| formula | case | method | remark | Si 2p CLS vs. the same atom with the defect absent [eV] | initial-state term of ΔEB(Si 2p) relative to the same atom in the defect-free model [eV] | Si 2p ΔBE, final-state part (with defect minus without, same atom) [eV] |
|---|---|---|---|---|---|---|
| SiO2 on polar-face GaN | Si atom (bonded to 4 O at 1.58 to 1.68 Å; 2.4 Å from the defect's centre; 2.4 Å into the amorphous SiO2 from the interface at the N face (000-1) of GaN) at interstitial H (charge +1; 3.6 Å into the amorphous SiO2 from the interface at the N face (000-1) of GaN) in a stack | PBEsol ΔSCF on HSE06 geometries | atoms' shifts narrowly missed their lab check; one small model of the interface; the frozen core made Si's shifts 12% too large in test molecules | 1.50 | 1.49 | 0.01 |